formula  case  theory  remark  result
interstitial C near the interface of SiO2 on 4H-SiC(1-100)  1.1 Å into the amorphous SiO2 from interface 1, bonded to 1 C + 1 O at charge +2, bonded to 1 O + 2 Si at charge -2  r²SCAN  one site in one model; includes a wider rearrangement of the stack; the defect moves or rebonds away from this site; the same calculation in HSE06 missed its lab check  effective correlation energy U_eff at charge state +1 0.30 eV; effective correlation energy U_eff at charge state -1 0.92 eV
interstitial O in loosely packed, low-density amorphous InGaZnO₄ (4.75 g/cm³)  at a site where it rests at charge 0 as a peroxide ion, with O bonded to Ga at 1.84 Å, and O bonded to Zn at 1.90 Å, In at 2.18 Å  HSE06 (relaxed in HSE06)  a learned potential made the glass; not checked against measurements, and a related check on crystals missed; one site in one model  effective correlation energy U_eff -0.77 eV
interstitial O₂ molecule in a-InGaZnO of composition In:Ga:Zn = 2:1:3  site bordering a void, geometry at charge 0: spin-triplet O₂, one O without metal bonds, the other with d(O–Zn) = 2.19 Å  HSE06 (relaxed in HSE06)  a learned potential made the glass; not checked against measurements, and a related check on crystals missed; one site in one model  effective correlation energy U_eff 0.39 eV
Si-site vacancy near SiO₂ on Si(001), model #3  0.6 Å inside Si, measured from interface 2, 2 O + 2 Si bonded  HISS  one site in one model; includes a wider rearrangement of the stack; not converged with the cell's size; the same calculation in HSE06 missed its lab check  effective correlation energy U_eff at charge state +1 1.39 eV; effective correlation energy U_eff at charge state 0 1.74 eV; effective correlation energy U_eff at charge state -1 -0.75 eV